Simulation summary

| Crystal | Symmetry | Case | Method | Result |
|---|---|---|---|---|
| intermetallic Ti$_{2}$TaRu | Fm$\bar{3}$m, No. 225 | - | PBE | magnetic moment 0.00 μB per atom |
| Na2MgGeO4 | Pmn21 | - | r2SCAN | formation energy -2.17 eV per atom |
| copper magnesium gold oxide (CuMgAuO$_{4}$) | Imma, No. 74 | temperature: 300 | Boltzmann equation in PET-MAD, on a structure that the potential relaxed and DFT didn't | mean lattice thermal conductivity at 300 K by the Boltzmann equation in a learned potential 17.46 W/(m K); lattice thermal conductivity in its best direction at 300 K by the Boltzmann equation in a learned potential 25.48 W/(m K); lattice thermal conductivity in its worst direction at 300 K by the Boltzmann equation in a learned potential 2.36 W/(m K); ratio of the best direction's lattice thermal conductivity to the worst's at 300 K by the Boltzmann equation in a learned potential 10.79; mean lattice thermal conductivity with one isotope of each element at 300 K by the Boltzmann equation in a learned potential 17.74 W/(m K); mean width of the phonons, as a share of their frequency, at 300 K by the Boltzmann equation in a learned potential 1.4 % |
| CuMg$_{4}$AsS$_{3}$ | P3m1, No. 156 | - | HSE06 | volume 21.9 Å³ per atom |
| lithium bismuth sulfide (LiBiS$_{2}$) | P$\bar{3}$m1, No. 164 | - | r2SCAN+D4 | formation energy -0.85 eV per atom |
| MgSb$_{2}$O$_{4}$ | P2$_{1}$/c, No. 14 | - | r2SCAN | formation energy -1.80 eV per atom |
| Nd$_{2}$Hf$_{2}$O$_{7}$ pyrochlore | - | - | r2SCAN | formation energy -3.80 eV per atom |
| Cs$_{3}$RhClF$_{5}$ | P2$_{1}$/m, No. 11 | - | HSE06 | computed least direct gap 4.26 eV |
| WMo2Te6 | R3m | - | HSE06+D3 | volume 23.5 Å³ per atom |
| YSnSbO$_{6}$ | P312, No. 149 | - | HSE06 | volume 13.0 Å³ per atom |
| NaLuMg(CN$_{2}$)F$_{4}$ | Pnma, No. 62 | - | HSE06, on the structure from r2SCAN, of the electrons alone, at long wavelengths | birefringence in HSE06 0.272; refractive index in HSE06 1.534 |
| Mo2NiAl2B2 | Cmmm | - | r2SCAN | magnetic moment 0.00 μB per atom |